We ran LDA on NiBi2O6 (P42/mnm) (remark: doubtful) and found that its max. atomic spin moment m_s is 0.534 μB. When BaCuAs (barium copper arsenide) (#109) is calculated with GGA-PBEsol, the cell volume per atom is 23.9 Å3/atom. When a calcium-for-magnesium substitution (CaMg) (next to 12 Mg) in Mg-Sc-Ru compound Mg3Sc2Ru (#123) (1 in 27) is calculated with r²SCAN, the lattice parameter a is 3.225 angstrom, the cell length c is 12.32 angstrom, the mean dopant–neighbour distance over the 12 closest atoms is 3.264 angstrom and the relative change in volume per atom is 2.153 %. When a neutral carbon vacancy (VC) (site 3 of 3) in HfTi4C5 (hafnium titanium carbide) (#166) (40-atom cell, from the pure elements) is calculated with r²SCAN, the E_f is 1.20 eV. When Hf substituting for La in LaScZn2 (P4/mmm) (1 in 8) is calculated with vdW-DF3-opt2, the density of electronic states g(E) within roughly 0.4 eV on either side of the Fermi level is 0.949 states/eV per atom. We ran PET-OMat-S (machine-learned potential) on the La-Co-Ni compound La3Co2Ni4 (#12) and found that its polycrystalline shear modulus in the Voigt-Reuss-Hill approximation is 30.01 GPa, its Young's modulus (Voigt–Reuss–Hill average) is 80.60 GPa, its Poisson's ratio (Hill) is 0.343, its longitudinal wave velocity of the polycrystalline aggregate is 4.101 km/s, its shear sound speed (polycrystalline) is 2.005 km/s and its elastic-constant Debye temperature T_D is 251.2 K. When the (311) surface of Pd3In (Pm-3m) (3.6 Å film) is calculated with HISS, the density of electronic states g(E) within roughly 0.2 eV on either side of the Fermi level is 0.346 states/eV per atom. When a neutral yttrium vacancy (VY) (next to 4 Pt and 8 Si) in Y2PtSi3 (yttrium platinum silicide) (#69) (24-atom cell) is calculated with OFR2, the density of electronic states g(E) within roughly 0.4 eV on either side of the Fermi level is 0.331 states/eV per atom. We ran PBEsol+DMFT on a neutral yttrium-on-platinum antisite (YPt) (4-fold site) in Y2CrPt3Si4 (yttrium chromium platinum silicide) (#115) (30-atom cell) and found that its max. long-lived d moment (PM state) is 3.193 μB and its largest instantaneous d-electron local moment is 3.499 μB. When a neutral mercury-on-phosphorus antisite (HgP) in Cs4HgP2 (cesium mercury phosphide) (#166) (28-atom cell, from the pure elements) is calculated with r²SCAN+rVV10 (remark: doubtful: it includes the strain energy of another functional's geometry), the E_f is 1.70 eV. We ran GGA-PBEsol on the (100) face of BaNd2CoO5 (barium neodymium cobalt oxide) (#71) (3.7 Å film) and found that its electron work function is 2.60 eV. When the Ti-Sn compound Ti17Sn (#47) (middle pair) is calculated with LDA (remark: doubtful: it includes the strain energy of another functional's geometry), the energy of the pair relative to the two isolated defects is -0.002 eV.